Calculated properties

| Crystal | Space group | Method | Result |
|---|---|---|---|
| trigonal Sc3Rh4Ga2 | P-3m1 | r²SCAN | real part ε1 of the complex permittivity for 633 nm light 0.48; imaginary part of the dielectric function at 633 nm 23 |
| rhombohedral BaIr2PdGa4 | R-3m | r²SCAN | real part ε1 of the complex permittivity for 633 nm light -4.7; imaginary part of the dielectric function at 633 nm 15 |
| SrAgAu2Ga | I-4m2 | r²SCAN | hyperbolic window width 0.00 eV; mean imaginary dielectric constant ε₂ due to interband transitions at wavelengths of 800 to 2500 nm 38 |
| orthorhombic La6CuZn5 | Immm | r²SCAN | dip position in the reflection spectrum 650 nm; minimum reflectance of the dip 57 % |